First-principles data

r2SCAN+SOC gives Sn substituting for Mg (next to 4 Mg and 12 Zn) in Mg3TiZn8 (space group P3m1) (1 in 9) (remark: doubtful: it includes the strain energy of another functional's geometry) a substitution energy of 0.80 eV.

HSEsol gives the Mg3 S1 Se2(100) surface (space group Immm, #71) (d_slab = 5.7 Å) a calculated band gap of 1.14 eV.

DFT (r2SCAN) gives Mo incorporated on the Nb sublattice (Mo_{Nb}) in Cr2Ti3NbN6 (chromium titanium niobium nitride) (space group P3m1, #156) (sublattice concentration 1/4) a density of states within about 0.4 eV of the Fermi level of 0.296 states/eV per atom, a spin polarisation near the Fermi level of -11.62 %, a net spin moment of the cell of 21.37 μB and a largest spin moment on one atom of 2.500 μB.

r2SCAN-L gives Hf incorporated on the Sc sublattice (Hf_{Sc}) in intermetallic ScTa2Al4 (space group I4/mmm, #139) (sublattice concentration 1/4) a density of states within about 0.4 eV of the Fermi level of 0.429 states/eV per atom.

hybrid DFT (HSE06) predicts that a (110)-cut slab of lanthanum dititanate (approximately 12 Å thick, indexed in the ordered unit cell, with S on the outermost O sites) has an electron affinity of 2.77 eV.

SevenNet-0 (machine-learned potential) gives MgGa5O8 (magnesium gallium oxide) (space group F-43m, #216) a longitudinal speed of sound in a polycrystal of 6.521 km/s, a transverse speed of sound in a polycrystal of 3.221 km/s and an elastic Debye temperature of 484.1 K.

hybrid DFT (HSE06) predicts that a neutral Mg vacancy in MgRuSi4 (space group Fmmm) (24-atom cell, from the pure elements) (remark: doubtful: it includes the strain energy of another functional's geometry) has a defect formation energy of 1.34 eV.

BEEF-vdW gives MgPb5Cu4In4 (space group C2/m) (remark: doubtful: it includes the strain energy of another functional's geometry) an energy of mixing from Mg3Cu2In2 and Pb3Cu2In2 in the Cmmm structure of -1.593 meV/atom.

hybrid DFT (HSE06) predicts that As3 Bi1 S7 Sn1 (space group Cm, #8) (remark: doubtful: it includes the strain energy of another functional's geometry) has an energy of mixing from SnBi4S7 and SnAs4S7 in the Cm structure of 23.89 meV/atom.

PET-MAD-S 1.6 (machine-learned potential) predicts that Zn incorporated on the Ag sublattice (Zn_{Ag}) (site 2 of 2) in intermetallic Mg4Ag3Ga (space group P4/mmm, #123) (sublattice concentration 1/12) has a substitution energy of 0.28 eV.

hybrid DFT (HSE06) gives FrRhF6 (space group R-3) a largest spin moment on one atom of 1.201 μB.

hybrid DFT (HSE06) predicts that Cs2 Mo1 O2 S2 (space group C2/c, #15) has a calculated smallest direct gap of 3.467 eV.

hybrid DFT (HSE06) gives As incorporated on the Si sublattice (As_{Si}) in cubic barium disilicide (sublattice concentration 1/16) (remark: doubtful) a net spin moment of the cell of 0.500 μB and a largest spin moment on one atom of 0.028 μB.

r2SCAN+D3(BJ) gives TaTi2SnS8 (tantalum titanium tin sulfide) (space group P2/m, #10) a density of states within about 0.4 eV of the Fermi level of 0.314 states/eV per atom.

hybrid DFT (HSE06) gives B2 Cu2 S2 Se1 Te1 (space group C2, #5) an elastic Debye temperature of 400.5 K.

r2SCAN+D3(BJ) predicts that Al1 In1 S2 Se1 (space group Cmc2_1, #36) has a volume of 23.3 Å³ per atom.

DFT-PBEsol predicts that a neutral Ga vacancy (V_{Ga}) (site 3 of 3) in Al4 As3 Ga3 P4 (space group R3m, #160) (42-atom cell, chemical potentials of the pure elements) (remark: doubtful) has a defect formation energy of 3.41 eV.

GAM predicts that Ba incorporated on the Sr sublattice (Ba_{Sr}) (site 2 of 4) in intermetallic Sr7Ca3 (space group P-1, #2) (sublattice concentration 1/21) (remark: doubtful: it includes the strain energy of another functional's geometry) has a substitution energy of 0.09 eV.

DFT (r2SCAN) predicts that neutral antisite Cu on the Pd sublattice (Cu_{Pd}) (next to 11 Cu and 1 Pd) in intermetallic Pd3Cu13 (space group Amm2, #38) (32-atom host supercell, Pd-rich regime) has a defect formation energy of 0.48 eV.

rVV10 gives Ti10TaNb (space group C2/m) a calculated band gap of 0.00 eV.

vdW-DF-C09 predicts that the (10-10) surface of ScZr3Ru4 (space group R-3m) (3.9 Å film) has a work function of 3.15 eV.

DFT (r2SCAN) gives Ba incorporated on the Sr sublattice (Ba_{Sr}) (14-fold site) in intermetallic Sr5Al6 (space group P-6m2, #187) (sublattice concentration 1/20) a density of states within about 0.4 eV of the Fermi level of 0.548 states/eV per atom.

r2SCAN-L gives a sheet of NbSe2IBr (space group P-1) (4 layers) an electron affinity of 4.08 eV.

HSE12s gives the (010) facet of W2NiB2 (tungsten nickel boride) (space group Immm, #71) (d_slab = 4.5 Å) (remark: doubtful) a calculated band gap of 0.44 eV.